a bilayer of α-In2Se3 (fourfold side down) on α-In2Se3 (fourfold side up) midway between AcBbA BcCaB and AcBbA CaAbC stacking, under a vertical pressure of 4 GPa, sites lettered from the bottom, anions in capitals / HSE06-D3(BJ) on r2SCAN+rVV10 geometries (remark: not checked against measurements; a layer's own planes slip at some shifts, so it may keep its form only by symmetry; sensitive to the layer spacing, which this method didn't relax) / energy (enthalpy) relative to AcBbA BcCaB stacking 76.57 meV per unit cell